First-principles data

* SiO adsorbate on RuAl(100), Al-terminated: r²SCAN+rVV10//rev-vdW-DF2 (remark: the same calculation in rev-vdW-DF2 missed its lab check) binding energy to the surface (negative if bound) -2.68 eV, ΔE$_{f}$ (vs. H$_{2}$O(g), SiH$_{4}$(g), H$_{2}$(g)) -0.92 eV